Computed values

## ZnNi<sub>3</sub>Sc<sub>2</sub> (space group P6<sub>3</sub>/mmc)
r2SCAN results
average volume of scandium atoms by Bader partitioning: 11.1 Å^3
average volume of nickel atoms by Bader partitioning: 15.9 Å^3
average volume of zinc atoms by Bader partitioning: 14.7 Å^3